DFT results

Formula, Symmetry, Case, Functional, Specific surface energy [J m⁻²]
Ag3Mg4F12, Im-3, (310) surface, DFT (r2SCAN), 0.66
(11-1) PbNaRbO3 surface, #15, -, r2SCAN+rVV10, 0.69
ZrIrSb, F-43m, (110) surface, DFT (r2SCAN), 1.76
(141) In2Te2S surface, #44, -, r2SCAN+rVV10, 0.47
(210) inverse Heusler CoFe2Si surface, #216, -, DFT (r2SCAN), 2.51
(11-21) PtLa2Ge3 surface, #164, -, DFT (r2SCAN), 1.05
(112) RhNi2Sc6 surface, #71, no spin, DFT (r2SCAN), 1.50
Fe7Ni3, C2/m, (30-1) surface, DFT (r2SCAN), 2.31